Simulation summary

transition-state theory on HSE06-D3(BJ)//r²SCAN+rVV10 run on α-cristobalite SiO2(101) with 4.9 single silanols per nm², etch step (*O)3Si(NH2) + H2O(g) → (*O)3Si(OH) + NH3(g) (H2O replacing NH2), 1.63 nm² cell (remark: r2SCAN+rVV10 missed its lab check on barriers) finished: log10 of the rate of passage through the TS in s⁻¹ per free site from the gas-phase reactant at 1 Torr and 250 °C = -5.1, log10 of the rate of passage through the TS in s⁻¹ per free site from the gas-phase reactant at 1 Torr and 600 °C = -1.9, base-10 logarithm of the first-order rate constant in s⁻¹ for reaction of the adsorbed reactant at 25 °C = -10.9, base-10 logarithm of the first-order rate constant in s⁻¹ for reaction of the adsorbed reactant at 250 °C = -0.4, base-10 logarithm of the first-order rate constant in s⁻¹ for reaction of the adsorbed reactant at 600 °C = 5.2
transition-state theory on HSE06-D3(BJ)//r²SCAN+rVV10 run on H-terminated Si(001)-(2×1) under −1.5% in-plane strain, reaction SiCl2(g) + H* → SiHCl2* (insertion in a surface bond) at a surface Si atom, 2.29 nm² cell (remark: not checked against measurements) finished: log rate (base 10, s⁻¹ per free site) with the gas at 1 Torr as the initial state, at 400 °C = 2.4, log rate (base 10, s⁻¹ per free site) with the gas at 1 Torr as the initial state, at 600 °C = 2.2, log rate (base 10, s⁻¹ per free site) with the gas at 1 Torr as the initial state, at 800 °C = 2.2, log rate (base 10, s⁻¹ per free site) with the gas at 1 Torr as the initial state, at 1000 °C = 2.2, log₁₀ of the first-order rate constant for reaction from the adsorbed state, in s⁻¹, at 400 °C = 7.2, log₁₀ of the first-order rate constant for reaction from the adsorbed state, in s⁻¹, at 600 °C = 8.4
transition-state theory on rev-vdW-DF2//r²SCAN+rVV10 run on H-terminated Si(110) except at the reaction site, reaction PH3(g) → PH2* + H* (dissociative adsorption) at two bonded surface atoms (bare Ge and bare Ge), 1.25 nm² cell (remark: r2SCAN+rVV10 missed its lab check on barriers) finished: log rate (base 10, s⁻¹ per free site) with the gas at 1 Torr as the initial state, at 400 °C = 1.4, log rate (base 10, s⁻¹ per free site) with the gas at 1 Torr as the initial state, at 600 °C = 1.6, log rate (base 10, s⁻¹ per free site) with the gas at 1 Torr as the initial state, at 800 °C = 1.8, log rate (base 10, s⁻¹ per free site) with the gas at 1 Torr as the initial state, at 1000 °C = 2.0, log₁₀ of the first-order rate constant for reaction from the adsorbed state, in s⁻¹, at 400 °C = 7.0, log₁₀ of the first-order rate constant for reaction from the adsorbed state, in s⁻¹, at 600 °C = 8.2